First-principles data

DFT (r2SCAN) run on IrFe14Mn (Cmmm) finished: electrons per atom (filled shells, Mn 3d) = 5.8, band centre from the Fermi level (filled shells, Mn 3d) = -2.13 eV, electrons per atom (filled shells, Fe 3d) = 6.7, band centre from the Fermi level (filled shells, Fe 3d) = -2.43 eV, electrons per atom (filled shells, Ir 5d) = 8.1, band centre from the Fermi level (filled shells, Ir 5d) = -3.33 eV
r2SCAN+rVV10 run on C10H4F2O2S (Pnma) finished: electrons per atom (filled shells, S 3p) = 3.6, band centre from the valence band top (filled shells, S 3p) = -3.72 eV, electrons per atom (filled shells, F 2p) = 5.2, band centre from the valence band top (filled shells, F 2p) = -6.60 eV
DFT (r2SCAN) run on Cs3RbTe2O8 (P-3m1) finished: electrons per atom (filled shells, Cs 5p) = 6.0, band centre from the valence band top (filled shells, Cs 5p) = -5.73 eV, electrons per atom (filled shells, Rb 4p) = 6.0, band centre from the valence band top (filled shells, Rb 4p) = -8.03 eV, electrons per atom (filled shells, Te 5s) = 0.7, band centre from the valence band top (filled shells, Te 5s) = -7.43 eV
DFT (r2SCAN) run on fluorite-type CoSi2 (Fm-3m) finished: electrons per atom (filled shells, Co 3d) = 8.1, band centre from the Fermi level (filled shells, Co 3d) = -2.24 eV, electrons per atom (filled shells, Si 3p) = 2.8, band centre from the Fermi level (filled shells, Si 3p) = -4.58 eV
r2SCAN+rVV10 run on CrY2K3Se6 (C2/m) finished: electrons per atom (filled shells, K 3p) = 6.0, band centre from the valence band top (filled shells, K 3p) = -13.49 eV, electrons per atom (filled shells, Y 4d) = 1.8, electrons per atom (filled shells, Cr 3d) = 4.6, band centre from the valence band top (filled shells, Cr 3d) = -1.80 eV, electrons per atom (filled shells, Se 4p) = 4.9
r2SCAN+U run on Co7CuCa4Sr4O24 (Cm) finished: electrons per atom (filled shells, Cu 3d) = 9.0, band centre from the Fermi level (filled shells, Cu 3d) = -3.14 eV, electrons per atom (filled shells, Co 3d) = 6.8, band centre from the Fermi level (filled shells, Co 3d) = -4.97 eV, electrons per atom (filled shells, O 2p) = 5.1, band centre from the Fermi level (filled shells, O 2p) = -2.49 eV
r2SCAN+rVV10 run on Bi6In2Ca5 (Pbam) finished: electrons per atom (filled shells, In 5s) = 1.2, band centre from the Fermi level (filled shells, In 5s) = -5.86 eV, electrons per atom (filled shells, In 5p) = 2.1, electrons per atom (filled shells, Bi 6s) = 1.8, band centre from the Fermi level (filled shells, Bi 6s) = -10.68 eV, electrons per atom (filled shells, Bi 6p) = 4.1
r2SCAN+rVV10 run on KCsSiTe2S (P-1) finished: electrons per atom (filled shells, Cs 5p) = 6.0, band centre from the valence band top (filled shells, Cs 5p) = -8.15 eV, electrons per atom (filled shells, K 3p) = 6.0, band centre from the valence band top (filled shells, K 3p) = -13.64 eV, electrons per atom (filled shells, Si 3p) = 2.3, electrons per atom (filled shells, Te 5s) = 1.8
DFT (r2SCAN) run on Rb2Pb2C3O9 (I2_13) finished: electrons per atom (filled shells, C 2p) = 1.4, band centre from the valence band top (filled shells, C 2p) = -6.20 eV, electrons per atom (filled shells, O 2p) = 4.8, band centre from the valence band top (filled shells, O 2p) = -3.42 eV
DFT (r2SCAN) run on GaAu4Mg2Y (R-3m) finished: electrons per atom (filled shells, Y 4d) = 2.2, band centre from the Fermi level (filled shells, Y 4d) = -2.52 eV, electrons per atom (filled shells, Au 5d) = 9.7, band centre from the Fermi level (filled shells, Au 5d) = -5.09 eV, electrons per atom (filled shells, Ga 4s) = 1.5, band centre from the Fermi level (filled shells, Ga 4s) = -6.42 eV
r2SCAN+U run on Li2CeMoF8 (P-1) finished: electrons per atom (filled shells, F 2p) = 5.6, band centre from the valence band top (filled shells, F 2p) = -5.40 eV
DFT (r2SCAN) run on Pt3Ba2O8 (C2/m) finished: electrons per atom (filled shells, Ba 5p) = 5.9, band centre from the valence band top (filled shells, Ba 5p) = -11.86 eV, electrons per atom (filled shells, Pt 5d) = 7.6, band centre from the valence band top (filled shells, Pt 5d) = -4.22 eV, electrons per atom (filled shells, O 2p) = 5.0, band centre from the valence band top (filled shells, O 2p) = -4.06 eV